First-principles data

Ag2CdGeS4 [I-42m, tetragonal] (temperature: 300) was studied in Boltzmann equation in PET-MAD, on a structure that the potential relaxed and DFT didn't, where its average lattice thermal conductivity at room temperature from the Boltzmann transport equation with a machine-learned potential equals 0.58 W/(m K), its maximum directional lattice thermal conductivity κ_lat at room temperature (BTE with MLIP force constants) equals 0.64 W/(m K), its κL along the lowest-κ direction at room temperature (MLIP, BTE) equals 0.47 W/(m K), its ratio of maximum to minimum directional lattice thermal conductivity at room temperature from the Boltzmann transport equation with a machine learning interatomic potential equals 1.36, its isotopically pure mean κL at room temperature (MLIP, BTE) equals 0.59 W/(m K) and its mode-averaged relative phonon linewidth ⟨Γ/ω⟩ (MLFF + BTE, 300 K) equals 6.08 %.

Within Boltzmann equation in PET-MAD, on a structure that the potential relaxed and DFT didn't, SnO2 [Pbcn, orthorhombic] (temperature: 300) is found to have an average lattice thermal conductivity at room temperature from the Boltzmann transport equation with a machine-learned potential of 27.86 W/(m K), a maximum directional lattice thermal conductivity κ_lat at room temperature (BTE with MLIP force constants) of 31.15 W/(m K), a κL along the lowest-κ direction at room temperature (MLIP, BTE) of 25.23 W/(m K), a ratio of maximum to minimum directional lattice thermal conductivity at room temperature from the Boltzmann transport equation with a machine learning interatomic potential of 1.23, an isotopically pure mean κL at room temperature (MLIP, BTE) of 28.97 W/(m K) and a mode-averaged relative phonon linewidth ⟨Γ/ω⟩ (MLFF + BTE, 300 K) of 0.68 %. Experiment gives SnO2 (P42/mnm) a thermal conductivity of 30.3 W/(m K) (ceramic, 311 K, 98% SnO2, bulk density 6.62 g/cm3).

Within Boltzmann equation in PET-MAD, on a structure that the potential relaxed and DFT didn't, NiPdO2 [Pmmm, orthorhombic] (temperature: 300) is found to have an average lattice thermal conductivity at room temperature from the Boltzmann transport equation with a machine-learned potential of 108.42 W/(m K), a maximum directional lattice thermal conductivity κ_lat at room temperature (BTE with MLIP force constants) of 127.72 W/(m K), a κL along the lowest-κ direction at room temperature (MLIP, BTE) of 98.68 W/(m K), a ratio of maximum to minimum directional lattice thermal conductivity at room temperature from the Boltzmann transport equation with a machine learning interatomic potential of 1.29, an isotopically pure mean κL at room temperature (MLIP, BTE) of 125.29 W/(m K) and a mode-averaged relative phonon linewidth ⟨Γ/ω⟩ (MLFF + BTE, 300 K) of 0.40 %.

Within Boltzmann equation in PET-MAD, on a structure that the potential relaxed and DFT didn't, Mg2Sn3O8 [C2/m, monoclinic] (temperature: 300) is found to have an average lattice thermal conductivity at room temperature from the Boltzmann transport equation with a machine-learned potential of 12.60 W/(m K), a maximum directional lattice thermal conductivity κ_lat at room temperature (BTE with MLIP force constants) of 16.42 W/(m K), a κL along the lowest-κ direction at room temperature (MLIP, BTE) of 7.32 W/(m K), a ratio of maximum to minimum directional lattice thermal conductivity at room temperature from the Boltzmann transport equation with a machine learning interatomic potential of 2.24, an isotopically pure mean κL at room temperature (MLIP, BTE) of 12.92 W/(m K) and a mode-averaged relative phonon linewidth ⟨Γ/ω⟩ (MLFF + BTE, 300 K) of 1.60 %.

La2MgO2S2 [R-3m] (temperature: 300) was studied in Boltzmann equation in PET-MAD, on a structure that the potential relaxed and DFT didn't, where its average lattice thermal conductivity at room temperature from the Boltzmann transport equation with a machine-learned potential equals 4.59 W/(m K), its maximum directional lattice thermal conductivity κ_lat at room temperature (BTE with MLIP force constants) equals 5.70 W/(m K), its κL along the lowest-κ direction at room temperature (MLIP, BTE) equals 2.37 W/(m K), its ratio of maximum to minimum directional lattice thermal conductivity at room temperature from the Boltzmann transport equation with a machine learning interatomic potential equals 2.40, its isotopically pure mean κL at room temperature (MLIP, BTE) equals 4.62 W/(m K) and its mode-averaged relative phonon linewidth ⟨Γ/ω⟩ (MLFF + BTE, 300 K) equals 2.23 %.

Within Boltzmann equation in PET-MAD, on a structure that the potential relaxed and DFT didn't, Rb6BaPb8O12 [R3, rhombohedral] (temperature: 300) is found to have an average lattice thermal conductivity at room temperature from the Boltzmann transport equation with a machine-learned potential of 0.60 W/(m K), a maximum directional lattice thermal conductivity κ_lat at room temperature (BTE with MLIP force constants) of 0.61 W/(m K), a κL along the lowest-κ direction at room temperature (MLIP, BTE) of 0.58 W/(m K), a ratio of maximum to minimum directional lattice thermal conductivity at room temperature from the Boltzmann transport equation with a machine learning interatomic potential of 1.06, an isotopically pure mean κL at room temperature (MLIP, BTE) of 0.60 W/(m K) and a mode-averaged relative phonon linewidth ⟨Γ/ω⟩ (MLFF + BTE, 300 K) of 7.30 %.

Within Boltzmann equation in PET-OMat, on a structure that the potential relaxed and DFT didn't, TlCoAsO4 [P21, monoclinic] (temperature: 300) is found to have an average lattice thermal conductivity at room temperature from the Boltzmann transport equation with a machine-learned potential of 0.54 W/(m K), a maximum directional lattice thermal conductivity κ_lat at room temperature (BTE with MLIP force constants) of 0.73 W/(m K), a κL along the lowest-κ direction at room temperature (MLIP, BTE) of 0.39 W/(m K), a ratio of maximum to minimum directional lattice thermal conductivity at room temperature from the Boltzmann transport equation with a machine learning interatomic potential of 1.89, an isotopically pure mean κL at room temperature (MLIP, BTE) of 0.54 W/(m K) and a mode-averaged relative phonon linewidth ⟨Γ/ω⟩ (MLFF + BTE, 300 K) of 7.19 %.

Within Boltzmann equation in PET-MAD, on a structure that the potential relaxed and DFT didn't, LiNbO2 [P63/mmc, hexagonal] (temperature: 300) is found to have an average lattice thermal conductivity at room temperature from the Boltzmann transport equation with a machine-learned potential of 13.16 W/(m K), a maximum directional lattice thermal conductivity κ_lat at room temperature (BTE with MLIP force constants) of 17.51 W/(m K), a κL along the lowest-κ direction at room temperature (MLIP, BTE) of 4.47 W/(m K), a ratio of maximum to minimum directional lattice thermal conductivity at room temperature from the Boltzmann transport equation with a machine learning interatomic potential of 3.91, an isotopically pure mean κL at room temperature (MLIP, BTE) of 13.25 W/(m K) and a mode-averaged relative phonon linewidth ⟨Γ/ω⟩ (MLFF + BTE, 300 K) of 2.33 %.

Within Boltzmann equation in PET-MAD, on a structure that the potential relaxed and DFT didn't, ZnInAl2As3Se [Pmm2, orthorhombic] (temperature: 300) is found to have an average lattice thermal conductivity at room temperature from the Boltzmann transport equation with a machine-learned potential of 12.01 W/(m K), a maximum directional lattice thermal conductivity κ_lat at room temperature (BTE with MLIP force constants) of 16.05 W/(m K), a κL along the lowest-κ direction at room temperature (MLIP, BTE) of 7.51 W/(m K), a ratio of maximum to minimum directional lattice thermal conductivity at room temperature from the Boltzmann transport equation with a machine learning interatomic potential of 2.14, an isotopically pure mean κL at room temperature (MLIP, BTE) of 12.16 W/(m K) and a mode-averaged relative phonon linewidth ⟨Γ/ω⟩ (MLFF + BTE, 300 K) of 1.00 %.

Within Boltzmann equation in PET-OMat, on a structure that the potential relaxed and DFT didn't, ordered Ba0.5Sr0.5CeAs2 [Imma, orthorhombic] (temperature: 300) is found to have an average lattice thermal conductivity at room temperature from the Boltzmann transport equation with a machine-learned potential of 5.87 W/(m K), a maximum directional lattice thermal conductivity κ_lat at room temperature (BTE with MLIP force constants) of 6.28 W/(m K), a κL along the lowest-κ direction at room temperature (MLIP, BTE) of 5.50 W/(m K), a ratio of maximum to minimum directional lattice thermal conductivity at room temperature from the Boltzmann transport equation with a machine learning interatomic potential of 1.14, an isotopically pure mean κL at room temperature (MLIP, BTE) of 5.90 W/(m K) and a mode-averaged relative phonon linewidth ⟨Γ/ω⟩ (MLFF + BTE, 300 K) of 0.73 %.

Within Boltzmann equation in PET-MAD, on a structure that the potential relaxed and DFT didn't, BaMg6Si2As2 [R-3m, rhombohedral] (temperature: 300) is found to have an average lattice thermal conductivity at room temperature from the Boltzmann transport equation with a machine-learned potential of 4.14 W/(m K), a maximum directional lattice thermal conductivity κ_lat at room temperature (BTE with MLIP force constants) of 5.07 W/(m K), a κL along the lowest-κ direction at room temperature (MLIP, BTE) of 2.29 W/(m K), a ratio of maximum to minimum directional lattice thermal conductivity at room temperature from the Boltzmann transport equation with a machine learning interatomic potential of 2.21, an isotopically pure mean κL at room temperature (MLIP, BTE) of 4.25 W/(m K) and a mode-averaged relative phonon linewidth ⟨Γ/ω⟩ (MLFF + BTE, 300 K) of 1.27 %.

NiPdS2 [P42/m, tetragonal] (temperature: 300) was studied in Boltzmann equation in PET-MAD, on a structure that the potential relaxed and DFT didn't, where its average lattice thermal conductivity at room temperature from the Boltzmann transport equation with a machine-learned potential equals 27.36 W/(m K), its maximum directional lattice thermal conductivity κ_lat at room temperature (BTE with MLIP force constants) equals 27.73 W/(m K), its κL along the lowest-κ direction at room temperature (MLIP, BTE) equals 27.17 W/(m K), its ratio of maximum to minimum directional lattice thermal conductivity at room temperature from the Boltzmann transport equation with a machine learning interatomic potential equals 1.02, its isotopically pure mean κL at room temperature (MLIP, BTE) equals 29.46 W/(m K) and its mode-averaged relative phonon linewidth ⟨Γ/ω⟩ (MLFF + BTE, 300 K) equals 0.38 %.

Within Boltzmann equation in PET-MAD, on a structure that the potential relaxed and DFT didn't, ZnIn3SnP5 [C222, orthorhombic] (temperature: 300) is found to have an average lattice thermal conductivity at room temperature from the Boltzmann transport equation with a machine-learned potential of 33.30 W/(m K), a maximum directional lattice thermal conductivity κ_lat at room temperature (BTE with MLIP force constants) of 36.13 W/(m K), a κL along the lowest-κ direction at room temperature (MLIP, BTE) of 28.62 W/(m K), a ratio of maximum to minimum directional lattice thermal conductivity at room temperature from the Boltzmann transport equation with a machine learning interatomic potential of 1.26, an isotopically pure mean κL at room temperature (MLIP, BTE) of 35.68 W/(m K) and a mode-averaged relative phonon linewidth ⟨Γ/ω⟩ (MLFF + BTE, 300 K) of 0.35 %.

Within Boltzmann equation in PET-MAD, on a structure that the potential relaxed and DFT didn't, CaHf2CoNiBiSb2 [P3m1] (temperature: 300) is found to have an average lattice thermal conductivity at room temperature from the Boltzmann transport equation with a machine-learned potential of 2.21 W/(m K), a maximum directional lattice thermal conductivity κ_lat at room temperature (BTE with MLIP force constants) of 2.90 W/(m K), a κL along the lowest-κ direction at room temperature (MLIP, BTE) of 0.83 W/(m K), a ratio of maximum to minimum directional lattice thermal conductivity at room temperature from the Boltzmann transport equation with a machine learning interatomic potential of 3.49, an isotopically pure mean κL at room temperature (MLIP, BTE) of 2.22 W/(m K) and a mode-averaged relative phonon linewidth ⟨Γ/ω⟩ (MLFF + BTE, 300 K) of 1.30 %.

NaMoO2 [R-3m, rhombohedral] (temperature: 300) was studied in Boltzmann equation in PET-OMat, on a structure that the potential relaxed and DFT didn't (remark: without scattering by spins), where its average lattice thermal conductivity at room temperature from the Boltzmann transport equation with a machine-learned potential equals 14.63 W/(m K), its maximum directional lattice thermal conductivity κ_lat at room temperature (BTE with MLIP force constants) equals 19.54 W/(m K), its κL along the lowest-κ direction at room temperature (MLIP, BTE) equals 4.81 W/(m K), its ratio of maximum to minimum directional lattice thermal conductivity at room temperature from the Boltzmann transport equation with a machine learning interatomic potential equals 4.06, its isotopically pure mean κL at room temperature (MLIP, BTE) equals 15.29 W/(m K) and its κph(300 K) along a from Boltzmann transport with a machine-learned force field equals 19.54 W/(m K).

Ca2SnS4 [Pnma] (temperature: 300) was studied in Boltzmann equation in PET-MAD, on a structure that the potential relaxed and DFT didn't, where its average lattice thermal conductivity at room temperature from the Boltzmann transport equation with a machine-learned potential equals 3.36 W/(m K), its maximum directional lattice thermal conductivity κ_lat at room temperature (BTE with MLIP force constants) equals 4.07 W/(m K), its κL along the lowest-κ direction at room temperature (MLIP, BTE) equals 2.47 W/(m K), its ratio of maximum to minimum directional lattice thermal conductivity at room temperature from the Boltzmann transport equation with a machine learning interatomic potential equals 1.65, its isotopically pure mean κL at room temperature (MLIP, BTE) equals 3.40 W/(m K) and its mode-averaged relative phonon linewidth ⟨Γ/ω⟩ (MLFF + BTE, 300 K) equals 1.62 %.

Cu2V2O7 [C2/c, monoclinic] (temperature: 300) was studied in Boltzmann equation in PET-OMat, on a structure that the potential relaxed and DFT didn't, where its average lattice thermal conductivity at room temperature from the Boltzmann transport equation with a machine-learned potential equals 1.59 W/(m K), its maximum directional lattice thermal conductivity κ_lat at room temperature (BTE with MLIP force constants) equals 2.10 W/(m K), its κL along the lowest-κ direction at room temperature (MLIP, BTE) equals 0.91 W/(m K), its ratio of maximum to minimum directional lattice thermal conductivity at room temperature from the Boltzmann transport equation with a machine learning interatomic potential equals 2.31, its isotopically pure mean κL at room temperature (MLIP, BTE) equals 1.60 W/(m K) and its mode-averaged relative phonon linewidth ⟨Γ/ω⟩ (MLFF + BTE, 300 K) equals 5.90 %.

CsNaV2Si4O12 [C2/m] (temperature: 300) was studied in Boltzmann equation in PET-OMat, on a structure that the potential relaxed and DFT didn't, where its average lattice thermal conductivity at room temperature from the Boltzmann transport equation with a machine-learned potential equals 10.57 W/(m K), its maximum directional lattice thermal conductivity κ_lat at room temperature (BTE with MLIP force constants) equals 15.55 W/(m K), its κL along the lowest-κ direction at room temperature (MLIP, BTE) equals 1.25 W/(m K), its ratio of maximum to minimum directional lattice thermal conductivity at room temperature from the Boltzmann transport equation with a machine learning interatomic potential equals 12.47, its isotopically pure mean κL at room temperature (MLIP, BTE) equals 10.61 W/(m K) and its mode-averaged relative phonon linewidth ⟨Γ/ω⟩ (MLFF + BTE, 300 K) equals 1.06 %.

Rb3ScTe3 [C2/m, monoclinic] (temperature: 300) was studied in Boltzmann equation in PET-MAD, on a structure that the potential relaxed and DFT didn't, where its average lattice thermal conductivity at room temperature from the Boltzmann transport equation with a machine-learned potential equals 0.32 W/(m K), its maximum directional lattice thermal conductivity κ_lat at room temperature (BTE with MLIP force constants) equals 0.43 W/(m K), its κL along the lowest-κ direction at room temperature (MLIP, BTE) equals 0.23 W/(m K), its ratio of maximum to minimum directional lattice thermal conductivity at room temperature from the Boltzmann transport equation with a machine learning interatomic potential equals 1.84, its isotopically pure mean κL at room temperature (MLIP, BTE) equals 0.33 W/(m K) and its mode-averaged relative phonon linewidth ⟨Γ/ω⟩ (MLFF + BTE, 300 K) equals 5.92 %.

Within Boltzmann equation in PET-MAD, on a structure that the potential relaxed and DFT didn't, NaGa4N4H [P3m1, trigonal] (temperature: 300) is found to have an average lattice thermal conductivity at room temperature from the Boltzmann transport equation with a machine-learned potential of 35.02 W/(m K), an isotopically pure mean κL at room temperature (MLIP, BTE) of 37.70 W/(m K), a mode-averaged relative phonon linewidth ⟨Γ/ω⟩ (MLFF + BTE, 300 K) of 0.55 %, a MLIP-BTE fraction of phonon thermal conductivity arising from intermode tunneling at room temperature of 0.45 %, a fractional four-phonon scattering rate Γ4/Γ_tot of heat-carrying phonons at room temperature from the Boltzmann transport equation (BTE) using an ML interatomic potential of 7.7 % and a κ-weighted median phonon MFP (MLIP, BTE, 300 K) of 67.8 nm.

Within Boltzmann equation in PET-MAD, on a structure that the potential relaxed and DFT didn't, Cs4Cu2HgO4 [C2/m, monoclinic] (temperature: 300) is found to have an average lattice thermal conductivity at room temperature from the Boltzmann transport equation with a machine-learned potential of 0.44 W/(m K), a maximum directional lattice thermal conductivity κ_lat at room temperature (BTE with MLIP force constants) of 0.52 W/(m K), a κL along the lowest-κ direction at room temperature (MLIP, BTE) of 0.33 W/(m K), a ratio of maximum to minimum directional lattice thermal conductivity at room temperature from the Boltzmann transport equation with a machine learning interatomic potential of 1.58, an isotopically pure mean κL at room temperature (MLIP, BTE) of 0.44 W/(m K) and a mode-averaged relative phonon linewidth ⟨Γ/ω⟩ (MLFF + BTE, 300 K) of 7.30 %.

PbCu2O2 [C2/c, monoclinic] (temperature: 300) was studied in Boltzmann equation in PET-MAD, on a structure that the potential relaxed and DFT didn't, where its average lattice thermal conductivity at room temperature from the Boltzmann transport equation with a machine-learned potential equals 3.04 W/(m K), its maximum directional lattice thermal conductivity κ_lat at room temperature (BTE with MLIP force constants) equals 3.70 W/(m K), its κL along the lowest-κ direction at room temperature (MLIP, BTE) equals 2.54 W/(m K), its ratio of maximum to minimum directional lattice thermal conductivity at room temperature from the Boltzmann transport equation with a machine learning interatomic potential equals 1.45, its isotopically pure mean κL at room temperature (MLIP, BTE) equals 3.06 W/(m K) and its mode-averaged relative phonon linewidth ⟨Γ/ω⟩ (MLFF + BTE, 300 K) equals 2.01 %.

LiAlSi3As2 [R3m, rhombohedral] (temperature: 300) was studied in Boltzmann equation in PET-MAD, on a structure that the potential relaxed and DFT didn't, where its average lattice thermal conductivity at room temperature from the Boltzmann transport equation with a machine-learned potential equals 24.29 W/(m K), its maximum directional lattice thermal conductivity κ_lat at room temperature (BTE with MLIP force constants) equals 32.41 W/(m K), its κL along the lowest-κ direction at room temperature (MLIP, BTE) equals 8.05 W/(m K), its ratio of maximum to minimum directional lattice thermal conductivity at room temperature from the Boltzmann transport equation with a machine learning interatomic potential equals 4.03, its isotopically pure mean κL at room temperature (MLIP, BTE) equals 24.69 W/(m K) and its mode-averaged relative phonon linewidth ⟨Γ/ω⟩ (MLFF + BTE, 300 K) equals 0.57 %.

Within Boltzmann equation in PET-MAD, on a structure that the potential relaxed and DFT didn't, K3Cu7O5 [P-62c] (temperature: 300) is found to have an average lattice thermal conductivity at room temperature from the Boltzmann transport equation with a machine-learned potential of 1.23 W/(m K), a maximum directional lattice thermal conductivity κ_lat at room temperature (BTE with MLIP force constants) of 1.35 W/(m K), a κL along the lowest-κ direction at room temperature (MLIP, BTE) of 0.99 W/(m K), a ratio of maximum to minimum directional lattice thermal conductivity at room temperature from the Boltzmann transport equation with a machine learning interatomic potential of 1.36, an isotopically pure mean κL at room temperature (MLIP, BTE) of 1.24 W/(m K) and a mode-averaged relative phonon linewidth ⟨Γ/ω⟩ (MLFF + BTE, 300 K) of 4.31 %.

Ag2CoIO6 [R3, rhombohedral] (temperature: 300) was studied in Boltzmann equation in PET-MAD, on a structure that the potential relaxed and DFT didn't, where its average lattice thermal conductivity at room temperature from the Boltzmann transport equation with a machine-learned potential equals 1.71 W/(m K), its maximum directional lattice thermal conductivity κ_lat at room temperature (BTE with MLIP force constants) equals 2.10 W/(m K), its κL along the lowest-κ direction at room temperature (MLIP, BTE) equals 0.93 W/(m K), its ratio of maximum to minimum directional lattice thermal conductivity at room temperature from the Boltzmann transport equation with a machine learning interatomic potential equals 2.26, its isotopically pure mean κL at room temperature (MLIP, BTE) equals 1.71 W/(m K) and its mode-averaged relative phonon linewidth ⟨Γ/ω⟩ (MLFF + BTE, 300 K) equals 3.30 %.

Within Boltzmann equation in PET-OMat, on a structure that the potential relaxed and DFT didn't, HoNbO3 [Ima2, orthorhombic] (temperature: 300) is found to have an average lattice thermal conductivity at room temperature from the Boltzmann transport equation with a machine-learned potential of 16.79 W/(m K), a maximum directional lattice thermal conductivity κ_lat at room temperature (BTE with MLIP force constants) of 25.51 W/(m K), a κL along the lowest-κ direction at room temperature (MLIP, BTE) of 5.10 W/(m K), a ratio of maximum to minimum directional lattice thermal conductivity at room temperature from the Boltzmann transport equation with a machine learning interatomic potential of 5.01, an isotopically pure mean κL at room temperature (MLIP, BTE) of 16.81 W/(m K) and a mode-averaged relative phonon linewidth ⟨Γ/ω⟩ (MLFF + BTE, 300 K) of 0.84 %.

Na2LiP7 [P-1, triclinic] (temperature: 300) was studied in Boltzmann equation in PET-MAD, on a structure that the potential relaxed and DFT didn't, where its average lattice thermal conductivity at room temperature from the Boltzmann transport equation with a machine-learned potential equals 0.69 W/(m K), its maximum directional lattice thermal conductivity κ_lat at room temperature (BTE with MLIP force constants) equals 0.92 W/(m K), its κL along the lowest-κ direction at room temperature (MLIP, BTE) equals 0.49 W/(m K), its ratio of maximum to minimum directional lattice thermal conductivity at room temperature from the Boltzmann transport equation with a machine learning interatomic potential equals 1.86, its isotopically pure mean κL at room temperature (MLIP, BTE) equals 0.69 W/(m K) and its mode-averaged relative phonon linewidth ⟨Γ/ω⟩ (MLFF + BTE, 300 K) equals 5.80 %.

CaSnB2O6 [R-3, rhombohedral] (temperature: 300) was studied in Boltzmann equation in PET-MAD, on a structure that the potential relaxed and DFT didn't, where its average lattice thermal conductivity at room temperature from the Boltzmann transport equation with a machine-learned potential equals 10.83 W/(m K), its maximum directional lattice thermal conductivity κ_lat at room temperature (BTE with MLIP force constants) equals 12.33 W/(m K), its κL along the lowest-κ direction at room temperature (MLIP, BTE) equals 7.83 W/(m K), its ratio of maximum to minimum directional lattice thermal conductivity at room temperature from the Boltzmann transport equation with a machine learning interatomic potential equals 1.58, its isotopically pure mean κL at room temperature (MLIP, BTE) equals 11.12 W/(m K) and its mode-averaged relative phonon linewidth ⟨Γ/ω⟩ (MLFF + BTE, 300 K) equals 1.30 %.

Within Boltzmann equation in PET-MAD, on a structure that the potential relaxed and DFT didn't, MgWN2 [P63/mmc, hexagonal] (temperature: 300) is found to have an average lattice thermal conductivity at room temperature from the Boltzmann transport equation with a machine-learned potential of 67.97 W/(m K), a maximum directional lattice thermal conductivity κ_lat at room temperature (BTE with MLIP force constants) of 85.10 W/(m K), a κL along the lowest-κ direction at room temperature (MLIP, BTE) of 33.71 W/(m K), a ratio of maximum to minimum directional lattice thermal conductivity at room temperature from the Boltzmann transport equation with a machine learning interatomic potential of 2.52, an isotopically pure mean κL at room temperature (MLIP, BTE) of 77.61 W/(m K) and a mode-averaged relative phonon linewidth ⟨Γ/ω⟩ (MLFF + BTE, 300 K) of 0.41 %.

Within Boltzmann equation in PET-MAD, on a structure that the potential relaxed and DFT didn't, Be2PH [Pm] (temperature: 300, grain: 20) is found to have an average lattice thermal conductivity at room temperature from the Boltzmann transport equation with a machine-learned potential of 29.44 W/(m K), a maximum directional lattice thermal conductivity κ_lat at room temperature (BTE with MLIP force constants) of 37.39 W/(m K), a κL along the lowest-κ direction at room temperature (MLIP, BTE) of 21.91 W/(m K), a ratio of maximum to minimum directional lattice thermal conductivity at room temperature from the Boltzmann transport equation with a machine learning interatomic potential of 1.71, an isotopically pure mean κL at room temperature (MLIP, BTE) of 29.46 W/(m K) and a mode-averaged relative phonon linewidth ⟨Γ/ω⟩ (MLFF + BTE, 300 K) of 0.89 %.

Within Boltzmann equation in PET-MAD, on a structure that the potential relaxed and DFT didn't, ordered Ga0.25Al0.75Sb [I-42m, tetragonal] (temperature: 300) is found to have an average lattice thermal conductivity at room temperature from the Boltzmann transport equation with a machine-learned potential of 33.19 W/(m K), a maximum directional lattice thermal conductivity κ_lat at room temperature (BTE with MLIP force constants) of 33.35 W/(m K), a κL along the lowest-κ direction at room temperature (MLIP, BTE) of 32.89 W/(m K), a ratio of maximum to minimum directional lattice thermal conductivity at room temperature from the Boltzmann transport equation with a machine learning interatomic potential of 1.01, an isotopically pure mean κL at room temperature (MLIP, BTE) of 33.75 W/(m K) and a mode-averaged relative phonon linewidth ⟨Γ/ω⟩ (MLFF + BTE, 300 K) of 0.47 %.

Within Boltzmann equation in PET-MAD, on a structure that the potential relaxed and DFT didn't, MgZn2O3 [Cmc21, orthorhombic] (temperature: 300) is found to have an average lattice thermal conductivity at room temperature from the Boltzmann transport equation with a machine-learned potential of 26.31 W/(m K), a maximum directional lattice thermal conductivity κ_lat at room temperature (BTE with MLIP force constants) of 30.45 W/(m K), a κL along the lowest-κ direction at room temperature (MLIP, BTE) of 23.12 W/(m K), a ratio of maximum to minimum directional lattice thermal conductivity at room temperature from the Boltzmann transport equation with a machine learning interatomic potential of 1.32, an isotopically pure mean κL at room temperature (MLIP, BTE) of 28.19 W/(m K) and a mode-averaged relative phonon linewidth ⟨Γ/ω⟩ (MLFF + BTE, 300 K) of 0.94 %.